First-principles data

Q: What does GGA-PBE give for Pt2NaB2 (Fddd, No. 70)?
A: The calculated density is 9.48 g/cm³, the decomposition energy (negative if stable) is 55 meV atom⁻¹, the cohesion energy is 5.21 eV/atom and the total density of states (TDOS) at EF is 0.27 per eV per atom.

Q: What does r2SCAN meta-GGA give for PtLiK (P4/nmm, No. 129)?
A: The calculated density is 5.72 g/cm³ and the cohesion energy is 2.91 eV/atom.

Q: What does r2SCAN+rVV10 give for Cs3SeS2 (P31m)?
A: The calculated density is 3.73 g/cm³, the decomposition energy (negative if stable) is 22 meV atom⁻¹ and the cohesion energy is 3.01 eV/atom.

Q: What does GGA-PBE give for Au7Rb2As4 (C2, No. 5)?
A: The enthalpy of formation is -0.22 eV/atom.

Q: What does r2SCAN+U give for iron orthotitanate (C2/m, No. 12)?
A: The computed direct gap Eg^dir is 1.94 eV.
Experiment gives Fe2TiO4 (Fd-3m) a band gap of 2.12 eV.

Q: What does r2SCAN+U give for CrSbO3 (R-3, No. 148)?
A: The cell volume per atom is 15.5 Å3/atom.

Task: estimate the PBE linear response result for SnFe5 (F-43m, No. 216) (transition: Curie).
Answer: Weiss temperature from linear-response exchange parameters 1248 K and magnon band width W_mag (linear-response method) 438 meV

Q: What does r2SCAN meta-GGA give for beta-Y2NCl3?
A: The total magnetic moment per atom is 0.00 μB/atom.